Simulation summary

Formula  Symmetry  Theory  Formation energy per atom [eV/atom]
intermetallic CaPtGaAl2  I4mm, tetragonal  PET-OMat-S (machine-learned potential)  -0.75